Calculations on cubic Rh₆NiMg₄As₆ [Im-3m] with DFT (r2SCAN) yield a magnetic moment of 0.00 μB per atom.